Computed values

α-SnO in P4/nmm / HSE06+D3(BJ) / calculated E_g (direct) 2.604 eV; vs experiment: smallest direct gap 2.27 eV